Calculated properties

* Ta$_{3}$Cu$_{4}$ (space group I4/mmm): PBEsol density of states within about 0.2 eV of the Fermi level 0.713 states/eV per atom
* CaRh$_{2}$Sn$_{7}$ (space group I4/mmm): MS-B86bl density of states within about 0.2 eV of the Fermi level 0.422 states/eV per atom